Calculated properties

Calculations on Pb substituting for Cu at the Σ9 (221)[1-10] symmetric tilt grain boundary in fcc Cu (one Pb atom per 0.39 nm² of boundary, pulled along its normal at 0 K with the lateral lattice held, 80-site bicrystal 5.1 Å across at its narrowest with boundaries 12 Å apart) with r2SCAN (remark: a rearranged structure's, as it gave way in part first, so it may depend much on the loading steps) yield a mean lateral stress (at the highest normal stress, tension positive) of 9.3 GPa and a shear stress on the boundary plane (at the highest normal stress) of 0.7 GPa.